Formula, Symmetry, Case, Functional, Remark, Result
RuSi, Pm-3m, Nb migration by the interstitial mechanism, optB86b-vdW on r²SCAN geometries, not checked against measurements, "energy of the true interstitial relative to the lowest-energy configuration, in which it occupies a host site 1.65 eV"
gas-phase insertion WH2Cp2 + GeH2 → WH(GeH3)Cp2, -, -, ωB97X-D3(BJ), -, tungsten–hydrogen distance across the broken bond in the product 3.54 angstrom; Mayer bond index for the cleaved W-H bond in the product 0.00; r(W–Ge) for the bond formed in the product 2.58 angstrom; Mayer bond order (MBO) of the newly formed W–Ge bond in the product 0.94; r(Ge–H) for the bond formed in the product 1.56 angstrom; Mayer bond order (MBO) of the newly formed Ge–H bond in the product 0.93
β-gallium(III) oxide, -, "Mn substituting for Ga, octahedral Ga site, charge +1, 3 unpaired electrons, no free-carrier scattering, 1e20 defects/cm³", r²SCAN + T-matrix and Boltzmann transport, this method missed its lab check on dopants that give free carriers; the defect's scattering is probably a little low; leaves out scattering by the defect's spin or reorientation; the longest shear waves are probably too slow, mean phonon-defect scattering rate τ⁻¹ at a frequency of 1 THz 0.065 ns⁻¹
gas-phase ligand exchange PtH2(CH3)Cp + BH3 → PtH3Cp + BH2CH3, -, -, PBE0-D3(BJ)//ωB97X-D3(BJ), "not checked against measurements; a lower saddle may exist; part of the path wasn't followed, so the barrier may be higher", enthalpy of activation at 298 K measured from the separated reactants along the singlet path 50.5 kJ/mol
gaseous Pt(CO)3(NMe3), -, name: tricarbonyl(trimethylamine)platinum, G0W0@ωB97X-D3(BJ)//ωB97X-D3(BJ), not checked against measurements, "binding energy of occupied level 7 counted down from the HOMO, degenerate levels counted once 14.6 eV; binding energy of occupied level 8 counted down from the HOMO, degenerate levels counted once 15.5 eV; binding energy of occupied level 9 counted down from the HOMO, degenerate levels counted once 15.8 eV; binding energy of occupied level 10 counted down from the HOMO, degenerate levels counted once 16.3 eV; binding energy of occupied level 11 counted down from the HOMO, degenerate levels counted once 16.6 eV; binding energy of occupied level 12 counted down from the HOMO, degenerate levels counted once 16.9 eV"
monoclinic zirconium dioxide, "P2_1/c, monoclinic", "complex of Si substituting for Zr and La substituting for Zr, charge -1, C1 symmetry, local vibrational mode: the 3rd highest of 3", r²SCAN, may lie within the host's longitudinal optical band, mode kinetic energy fraction on the defect Si 0.29; fraction of the mode's kinetic energy on one O atom 1.67 Å from the defect Si atom 0.24; fraction of the mode's kinetic energy on one O atom 1.65 Å from the defect Si atom 0.17; fraction of the mode's kinetic energy on one O atom 1.68 Å from the defect Si atom 0.07
polar o-HfO2 co-doped on the cation sublattice with Mg (6.25%) and W (6.25%), -, "stress-free, one quasi-random Hf28Mg2W2O64 cell, uniform polarization reversal through the tetragonal structure", r²SCAN+rVV10, the tetragonal structure is distorted, mean anion displacement relative to the cations 0.556 angstrom; mean effective charge of an anion over its switching displacement -1.98 e
"Si2H6(ads) → SiH3SiH2(ads) + H(ads) on WSi2(112) (tetragonal, Si termination, F precoverage 16.9 nm⁻²)", -, 1.24 nm² cell, harmonic transition-state theory on r²SCAN+rVV10//rev-vdW-DF2, "the same calculation in rev-vdW-DF2 missed its lab check on clean surfaces' barriers; the surface itself rearranges; the layer rearranges into a lower form than its reference; the layer has a lower arrangement that the search missed; counts from the reactant's rearranged layer; the top may be too high, as its layer is in a higher form than the reactant's; may include a further rebuilding of the surface", log10 of the forward rate coefficient in s⁻¹ at 200 °C -3.0; log10 of the forward rate coefficient in s⁻¹ at 300 °C -0.5; log10 of the forward rate coefficient in s⁻¹ at 400 °C 1.3; base-10 logarithm of the per-site reverse rate constant in s⁻¹ at 300 °C and unit coverages 3.0
the reactant complex of the gas-phase protolysis InF3 + CH3CH2OH → In(CH3CH2O)F2 + HF, -, singlet, ωB97X-D3(BJ), -, ΔS with respect to the free reactants at 298 K and 1 bar -141.9 J/(mol K); net charge of the first reactant fragment from Hirshfeld population analysis -0.30 e
a-InGaZnO4 surface at a coverage of 6.9 OH/nm², -, "band of the twist of CH2 bonded to C and N (mixed with the wag of CH2 bonded to C and N; the higher in wavenumber of 2 such; one mode per cell) at the reacting site before the step O-SiH2(NEt2)* + H2O → O-SiH2(OH)* + HNEt2 (earlier: SiH2(NEt2)2 binds at O-H and loses NEt2 as HNEt2), 1.2 nm² cell", PBEsol, "not checked against measurements; one small patch, and a learned potential made the glass; rough, from few k-points", IR band intensity per simulation cell (sum over both field directions parallel to the surface) 0.4 km/mol
amorphous In-Ga-Zn oxide (In:Ga:Zn = 3:2:1), -, "Ga atom (neighbours O at 1.83, 1.85, 1.85 and 1.88 Å; nearest metal In at 3.28 Å), defect-free, quenched sample 5", HSE06 ΔSCF on r²SCAN geometries, not checked against measurements; a learned potential made the glass, XPS chemical shift ΔE_b of the Ga 2p level relative to its mean in the defect-free film 0.02 eV
isolated Ag atom dissolved interstitially in an amorphous Si-rich SiN:H dielectric (H atomic fraction 13%), -, "charge +1, mean over cells", r²SCAN+rVV10 on r²SCAN geometries, not checked against measurements; the glass is a bond-switching model; a lower path may be missing, "E_m (10 Å, from lowest-energy site) 1.93 eV"
4H-silicon carbide, -, "Cd substituting for Si, 4H polytype, charge 0, spin 1, on the hexagonal site of Si, about Cs symmetry, nucleus: Si with 4 C at 1.83 to 1.90 Å, 1.83 Å from the atom with the most spin, mean of 2 alike", HSE06, the isotropic part lacks core polarization, weakest principal silicon-29 hyperfine coupling 11.1 MHz; ²⁹Si A-tensor principal component of second-largest magnitude 11.1 MHz; largest-magnitude principal value of the ²⁹Si hyperfine tensor 11.5 MHz
otherwise H-covered Si(001)-2×1, -, "band of the Si-C stretch of CH3 bonded to Si (one mode per cell) at the reacting site after the step SiH3CH3(g) → SiH3* + CH3* (at the two atoms of one dimer (bare Si and bare Ge)), 2.4 nm² cell", PBEsol, the product may have lower forms, band position (harmonic approximation) 681 cm^-1
SiMe3Cl adsorbed on bare rutile GeO2(110), -, "coverage 0.93 per nm², reacted: split into SiC3H9 (on O) and Cl (on Ge), 1 Si-Cl bond opened", ωB97M-V//r²SCAN+rVV10, not checked against measurements; depends on the slab's thickness; other products may be lower, reactive adsorption energy E_ads vs. gas-phase adsorbate (more negative = stronger binding) -2.10 eV
the gas-phase ligand exchange MoH2(EtCp)2 + AlH3 → MoH3(EtCp) + AlH2(EtCp), -, -, transition-state theory with Eckart tunneling on PW6B95-D3(BJ)//ωB97X-D3(BJ), "not checked against measurements; in ωB97M-V at 300 °C it's limited by the products' separation, so only an upper bound; needs a change of spin, so may be far slower", base-10 logarithm of the bimolecular rate constant in cm³ molecule⁻¹ s⁻¹ for the triplet path at 100 °C in the high-pressure limit -38.8; base-10 logarithm of the bimolecular rate constant in cm³ molecule⁻¹ s⁻¹ for the triplet path at 200 °C in the high-pressure limit -31.5; base-10 logarithm of the bimolecular rate constant in cm³ molecule⁻¹ s⁻¹ for the triplet path at 300 °C in the high-pressure limit -26.7; base-10 logarithm of the bimolecular rate constant in cm³ molecule⁻¹ s⁻¹ for the triplet path at 400 °C in the high-pressure limit -23.4
amorphous indium gallium zinc oxide with an atomic ratio of In:Ga:Zn = 3:1:1, -, "O atom (bonded to 1 In and 2 Ga; 3.81 Å from the defect) at interstitial H (charge -1; as a hydroxyl; nearest metals Ga at 2.4 Å, In at 2.5 Å, In at 2.6 Å, Ga at 2.9 Å and In at 3.1 Å)", r²SCAN, "not checked against measurements; a learned potential made the glass; it may ionize in a larger cell; metals trap two of the electrons, and in HSE06 such forms are almost never as stable as charge +1; includes a lasting rearrangement of the glass; without the cell's charged background, about 0.2 eV higher per unit of positive charge; with the core hole its sign may differ", "initial-state O 1s core-level binding energy shift relative to the O average in the defect-free film -0.20 eV; initial-state contribution to the O 1s binding energy shift, referenced to the same atom with no defect present -0.05 eV"
"AlN(10-10), with one NH2 on each top Al and one H on each top N", -, "adsorbed product of the step N-H* + N-Ta(NH2)4* → (N)2Ta(NH2)3* + NH3 (earlier: TaCl5 binds at N-H and loses Cl as HCl, then NH3 replaces the grafted group's Cl with NH2, releasing HCl (four times)), coverage 1.08 per nm²", r²SCAN on r²SCAN+rVV10 geometries, "one NH2 had gained or lost an atom beforehand, which the equation doesn't show; the product may have lower forms", ΔE_vac (adsorbate-covered minus adsorbate-free surface) -0.71 eV
h-BN, P63/mmc, "B on N's site next to C on N's site, at the measured lattice, charge -1, atom: B with 3 B at 1.57 to 1.60 Å, part of the defect", PBEsol ΔSCF on r²SCAN geometries, "such values missed their lab check, which had only other elements", "E_B(B 1s) − E_B(B 1s, perfect crystal) -5.15 eV"
reaction Al(hfac)Cl2* → Al(hfac)Cl* + Cl* on Al/Cu-terminated θ-CuAl2(101), -, hfac: hexafluoroacetylacetonate, harmonic transition-state theory on RPBE//rev-vdW-DF2, "the surface itself rearranges; an earlier saddle may be higher; the reactant is unbound in this method, so this means little", log10 of the forward rate coefficient in s⁻¹ at 200 °C 10.7; log10 of the forward rate coefficient in s⁻¹ at 300 °C 11.0; log10 of the forward rate coefficient in s⁻¹ at 400 °C 11.3
"indium gallium oxide (amorphous, 1 In per 1 Ga)", -, "O atom (bonded to 3 In and 1 Ga; 3.21 Å from the defect) at an O vacancy (charge +2; the missing O was bonded to 1 In and 2 Ga; nearest metals Ga at 1.8 Å, Ga at 2.3 Å, In at 2.5 Å, In at 3.1 Å and In at 3.4 Å)", HSE06 on r²SCAN geometries, "such values missed their lab check; a learned potential made the glass; the sign means little, as η is near 1", ¹⁷O quadrupolar coupling constant C_Q -2.81 MHz
an O vacancy with added Cl near the interface of Si4O5N2 on Si(001), -, 0.3 Å into the amorphous Si4O5N2 from interface 1, r²SCAN, one site in one model; its depth differs with its charge; not checked against measurements, "ΔE_pass (molecular Cl2 reference, E_F at Si midgap, negative if exothermic) -0.81 eV; reaction energy for passivation by HCl with release of 1/2 H2 (E_F at Si mid-gap, negative = exothermic) 0.16 eV"
Co(CO)3(NO)(a) → Co(CO)3(a) + NO(a) on Si-terminated CoSi2(111) with 5.4 adsorbed CH3 per nm², -, 1.12 nm² cell, r²SCAN+rVV10//rev-vdW-DF2, the same calculation in rev-vdW-DF2 missed its lab check on clean surfaces' barriers; the surface itself rearranges; any barrier to entering the layer is left out, E_TS relative to the gas-phase reactant -0.82 eV
bare Ru(10-10), -, "ordered monolayer of the amine C6H7N (R-NH2 → RNH2*, R = phenyl), 3.49 molecules per nm², 2 per cell", rev-vdW-DF2, not checked against measurements, substrate work function before coating 5.04 eV
SiO2/4H-SiC(11-20) interface, -, O atom (bonded to 2 Si at 1.56 to 1.65 Å with an angle of 172°; 4.4 Å from the defect's centre; 4.6 Å into the amorphous SiO2 from the interface) at an O vacancy (charge -2; 2.0 Å into the amorphous SiO2 from the interface) in a stack, HSE06 ΔSCF, atoms' shifts narrowly missed their lab check; one small model of the interface; its carriers may lie in a trap of the stack's own; the defect has rebonded away from its first site; not converged with the cell's size, core-level shift (CLS) of O 1s from its mean binding energy inside the pristine (defect-free) amorphous SiO2 -2.04 eV
amorphous In-Ga oxide (In:Ga = 2:1), -, "O atom (bonded to 2 In and 2 Ga; 2.58 Å from the defect) at an O vacancy (charge +2; the missing O was bonded to 2 In and 1 Ga; nearest metals Ga at 2.6 Å, In at 2.6 Å, In at 2.8 Å, In at 3.2 Å and In at 3.4 Å)", r²SCAN, "such values missed their lab check; a learned potential made the glass; includes a lasting rearrangement of the glass; the sign means little, as η is near 1", ¹⁷O quadrupolar coupling constant C_Q -1.99 MHz; EFG tensor asymmetry 0.98
H interstitial near the amorphous La2O3/amorphous SiO2 interface, -, "5.5 Å into the amorphous La2O3 from interface 1, bonded to 1 La + 1 O at charge +2, bonded to 4 La at charge -1", TASK, one site in one model; one charge is only metastable; the glass itself may hold the carrier; includes a wider rearrangement of the stack; not converged with the cell's size; its depth differs with its charge; the same calculation in HSE06 missed its lab check, +2/+1 trap level above the valence band edge of amorphous La2O3 -0.22 eV
perovskite BaTiO3 with 1 Na for Ba and 1 Nb for Ti in 8 formula units, -, "one quasi-random cell, stress-free, space group R3m, pseudocubic axes a ≤ b ≤ c, single domain at 0 K and fixed strain", LDA, "the same calculation in r2SCAN+rVV10 missed its lab check; the cell is polar, so this may be a frozen ferroelectric's response", lowest principal value of the static dielectric constant κ 54.9; intermediate principal value of the static permittivity tensor 92.2; highest principal value of the static permittivity tensor 92.2
"Ge(111), with one H on each top Ge atom", -, "etch step (*Ge)SiH2(OH) + HF(g) → *GeH + SiH2F(OH)(g) (HF breaking the last Si-Ge back bond), 1.25 nm² cell", r²SCAN+rVV10, -, "change in surface-normal dipole per cell at the TS vs. the pre-reaction surface (outward positive) -0.06 e Å; Hirshfeld charge of the reacting Ge in the TS 0.00 e; Hirshfeld charge of the reacting Si in the TS 0.36 e; Hirshfeld charge of the reacting F in the TS -0.14 e; Hirshfeld charge of the reacting H in the TS 0.05 e; Δμ per cell along the outward normal (final minus initial surface, any gaseous product removed) 0.11 e Å"
the aqueous cleavage of the Si-Si bond of SiH(SiH3)2-SiH3 (a cluster model of silicon) by water, -, "1 further explicit water, in pure water, direct path with no adduct", PBE0-D3(BJ)/SMD//B3LYP-D4, this method missed its lab check, ΔG_RC relative to isolated reactants (T = 25 °C) 17.9 kJ/mol; Gibbs energy ΔG of the post-reactive complex relative to the reactants at infinite separation (25 °C) -13.2 kJ/mol
zinc-blende Si0.5Ge0.5, -, "Au substituting for Si, an ordered alloy, charge 0, spin 1/2, about Cs symmetry, nucleus: Si with 4 Ge at 2.40 to 2.42 Å, 4.5 Å from the atom with the most spin, mean of 2 alike", PBEsol on HSE06 geometries, not the lowest state that a search found; the ground state is unsure; sensitive to the k-mesh, N↑ − N↓ in the atom's Voronoi cell 0.014 electrons
clean C54-TiSi2(001) slab, -, "surface Si atom (bonded to Si and 4 Ti, and to Ta of the adsorbate; level with the adsorbate-free surface's top heavy atom) beside intact adsorbed Ta(NtBu)(NEt2)3, coverage 0.64 per nm²", r²SCAN ΔSCF on r²SCAN+rVV10 geometries, "its lab check passed, but had no case like this; the thin slab distorts; the surface is metastable, as it has a lower form; partly dissociated, with a bond stretched by over 18%; at best metastable, as a reacted form is lower; a bond of the surface opens", "E_B(Si 2p3/2) (E_F = 0, calibrated to one experimental line) 98.94 eV; Si 2p3/2 binding energy shift relative to the substrate peak -0.03 eV; initial-state Si 2p3/2 chemical shift referenced to the substrate signal 0.07 eV; final-state (screening) contribution to the Si 2p3/2 binding energy shift from the substrate line -0.10 eV"